First-principles data

Crystal, Symmetry, System, Method, Remark, Formation energy E_f [eV]
Nb1 Ru1 Ta2, Fm-3m, "neutral vacant Ta site, 32-atom cell, chemical potentials of the pure elements", LDA, doubtful: it includes the strain energy of another functional's geometry, 4.45